compound & symmetry & case & theory & result & observed \\
\hline
Cd₃In₂GeO₈ & Cm, #8 & - & DFT-LDA & lattice constant a 17.99 Å; lattice constant b 3.356 Å; lattice constant c 6.141 Å; density 6.923 g/cm³; mean distance to the nearest neighbour 2.021 Å; β of the conventional cell 96.83 ° & - \\
WTa5Cr2N8 & C2/m & no spin & GGA-PBEsol & lattice constant a 9.788 Å; lattice constant b 5.737 Å; lattice constant c 5.645 Å; density 13.67 g/cm³; mean distance to the nearest neighbour 2.141 Å & - \\
cubic BaSnO₃ & Pm3̄m, #221 & - & DFT-LDA & lattice constant a 4.091 Å; density 7.371 g/cm³; mean distance to the nearest neighbour 2.215 Å & a = 4.115 Å (cubic perovskite), density = 7.24 g/cm³ \\
InGa4As2Sb3 & I-4m2 & +1.6% biaxial strain in the (001) plane & GGA-PBEsol & lattice constant a 4.333 Å; lattice constant c 29.52 Å; density 5.446 g/cm³; mean distance to the nearest neighbour 2.590 Å; shortest distance from Ga to its first shell of neighbours 2.534 Å; longest distance from Ga to its first shell of neighbours 2.642 Å & - \\